Computed values

With HSE12s, we obtain for MgScPd₆ in P4/mmm a near-Fermi-level density of states (DOS, window half-width ≈ 0.4 eV) of 0.532 states/eV per atom.
With DFT-r2SCAN, we obtain for a neutral vacant Ni site in HfNiAl₅ in P4/mmm (28-atom cell) a near-Fermi-level density of states (DOS, window half-width ≈ 0.4 eV) of 0.348 states/eV per atom.
With DFT-PBEsol, we obtain for an Au-for-Ni substitution (next to 4 C) in CsNiC₂N₂Cl in I4/mmm (1 in 4) (remark: doubtful) a net spin magnetization integrated over the cell of 3.001 Bohr magnetons.
As measured, AlOCl (orthorhombic) has a formation enthalpy of -793.3 kJ/mol, or -2.741 eV/atom (298 K). With rMS-RPBEl, we obtain for aluminium oxychloride in Pca2₁ (remark: doubtful: it includes the strain energy of another functional's geometry) a formation energy of -2.27 eV per atom.
Calculations on Al substituting for Ga (8-fold site) in Y2Pt4NiGa3 in C222 (1 in 9) with DFT-PBEsol yield a near-Fermi-level density of states (DOS, window half-width ≈ 0.4 eV) of 0.544 states/eV per atom.
Calculations on the Cr₅Al (101) surface in P4/mmm (10.9 Å film) with BLYP (remark: doubtful: it includes the strain energy of another functional's geometry) yield an E_surf of 2.93 J m-2.
With DFT-r2SCAN, we obtain for MnFe3Zn2Al2 in Fmmm a near-Fermi-level density of states (DOS, window half-width ≈ 0.4 eV) of 0.463 states/eV per atom, a spin polarization near EF of -32.84 %, a Hill-averaged shear modulus GH of 61.63 GPa, a Hill Young's modulus EH of 159.1 GPa, a largest single-site spin moment (m_max) of 3.328 Bohr magnetons and a ΔE_mix vs. P4/mmm Fe₂ZnAl and P4/mmm Mn₂ZnAl of -9.568 meV/atom.
Calculations on the Hf₃Ir₃GaGe₂ (101̄0) surface in P6̄2m (22.5 Å film) with HSEsol yield a near-Fermi-level density of states (DOS, window half-width ≈ 0.2 eV) of 0.329 states/eV per atom.
Calculations on a two-dimensional (2D) nanosheet of ZrS₂I₂ with HISS yield a calculated largest eigenvalue gap in the neighborhood of the Fermi level of 2.780 eV and a calculated energy separation between the highest filled and lowest empty states of 2.780 eV.
Measurements on CoFe (Pm-3m) find an ordered moment of 3 μB (CuZn type, for Fe, ordered state). Calculations on B2 CoFe in Pm-3m with r2SCAN+SOC yield a near-Fermi-level density of states (DOS, window half-width ≈ 0.4 eV) of 0.429 states/eV per atom, a largest single-site spin moment (m_max) of 3.044 Bohr magnetons and a largest absolute orbital contribution to an atom's magnetic moment of 0.061 Bohr magnetons.
With PET-OMat-S (machine-learned potential), we obtain for a neutral vacant Ni site (4-fold site) in Sr₂PtNi₃Sb₄ in P4̄m2 (30-atom cell, from the pure elements) a defect formation energy of -0.06 eV.
Calculations on Mg₄Pd₃Au in R3̄m with DFT-HSE06 (remark: doubtful: it includes the strain energy of another functional's geometry) yield a formation energy of -0.79 eV per atom.
With BEEF-vdW, we obtain for a Ti-for-Yb substitution in YbHg in Pm3̄m (1 in 16) (remark: 4f moments left out) a near-Fermi-level density of states (DOS, window half-width ≈ 0.4 eV) of 0.594 states/eV per atom, a net spin magnetization integrated over the cell of 0.005 Bohr magnetons and a largest single-site spin moment (m_max) of 0.001 Bohr magnetons.
Calculations on the (100) surface of CsCdInP2 in C2/m (13.7 Å film) with TASK yield an electron affinity of 1.77 eV.
With DFT-HSE06, we obtain for the Ba₅Bi₂O₂ (010) surface in C2/m (5.5 Å film) an average nearest-neighbor distance of 2.665 angstrom, a film thickness (nucleus to nucleus) of 3.314 angstrom and a minimum interatomic distance of 2.393 angstrom.
With r2SCAN+rVV10, we obtain for Pd substituting for Pt (site 2 of 3) in ZrTi4Pt3Si8 in Pm (1 in 6) a near-Fermi-level density of states (DOS, window half-width ≈ 0.4 eV) of 0.485 states/eV per atom.
Calculations on GaBP₂ in P3m1 with DFT-r2SCAN yield a formation energy of -0.22 eV per atom.
With HISS, we obtain for the (100) surface of Ni3GeSe4 in I-42m (8.1 Å film) a calculated band-gap energy of 0.00 eV.
With PBEsol+D3(BJ), we obtain for HBiSe₂O₆ in Cmc2₁ an electron effective mass of 0.82 m0.
With DFT-HSE06, we obtain for As substituting for Se in ZnGa2Se4 in P-42m (1 in 16) a lattice constant a of 5.474 angstrom, a lattice parameter c of 5.701 angstrom, an average bond length at the dopant site (3 nearest neighbors) of 2.444 angstrom and a ΔV_atom/V_atom of 0.605 %.
Calculations on the SrMgPd₂ (101̄0) surface in R3̄m (7.8 Å film) with DFT (LDA) yield a work function φ of 2.87 eV.
Calculations on the HfZrMoZn (110) surface in P4mm (7.1 Å film) with DFT-PBEsol (remark: doubtful) yield a near-Fermi-level density of states (DOS, window half-width ≈ 0.2 eV) of 1.005 states/eV per atom.
With mBEEF, we obtain for a Li-for-Hg substitution (site 6 of 7) in Hg₇Se₃Te₄ in Cm (1 in 21) (remark: doubtful: it includes the strain energy of another functional's geometry) a substitutional energy of -1.29 eV.
Calculations on Mg2NiTe3 in P6322 with MACE-MPA-0 (machine-learned potential) (remark: not the ground state; doubtful: the cell and its end members may not have kept one structure) yield a ΔE_mix vs. P63/mmc MgTe and P63/mmc NiTe of 175.5 meV/atom.
Calculations on Rh₈CoNi in P2/m with PET-OMat-S (machine-learned potential) yield a volume of 13.5 A^3/atom.
With r2SCAN+D4+SOC, we obtain for LaOH in R3̄m a volume of 15.6 A^3/atom.
With DFT-PBEsol, we obtain for the Pd₄Au₂Cu₅ (100) surface in C2/m (6.4 Å film) (remark: doubtful) a near-Fermi-level density of states (DOS, window half-width ≈ 0.2 eV) of 0.498 states/eV per atom.
With AM05, we obtain for the MgAuZn₂ (100) surface in I4̄m2 (8.1 Å film) an E_surf of 1.35 J m-2.
As measured, Ga2O3 (C2/m) has a band gap of 4.9 eV (direct). Calculations on beta-gallium(III) oxide in C2/m with DFT-HSE06 yield a calculated largest eigenvalue gap in the neighborhood of the Fermi level of 4.171 eV and a calculated energy separation between the highest filled and lowest empty states of 4.171 eV.
Calculations on CsNiAs in P1̄ with DFT-r2SCAN yield a lattice constant a of 4.100 angstrom, a b-axis lattice constant of 6.746 angstrom, a lattice parameter c of 7.173 angstrom, a density of 4.865 g/cm3, an average nearest-neighbor distance of 2.683 angstrom and a mean nearest-neighbour (NN) distance of nickel for a coordination number of 5 of 2.362 angstrom.
With DFT-PBEsol, we obtain for a Sr-for-Cd substitution in rock-salt cadmium sulphide in Fm3̄m (1 in 16) a lattice constant a of 5.434 angstrom, an average bond length at the dopant site (6 nearest neighbors) of 2.850 angstrom and a ΔV_atom/V_atom of 2.075 %.
As measured, undoped BaSnO3 (perovskite, Pm-3m) has a band gap of 3.1 eV. Calculations on a neutral vacant O site (site 1 of 2) in barium tin oxide in P4/mmm (under -3% of biaxial strain in the (001) plane, 30-atom cell) with HSE06@PBE yield a calculated largest eigenvalue gap in the neighborhood of the Fermi level of 1.795 eV and a calculated energy separation between the highest filled and lowest empty states of 1.795 eV.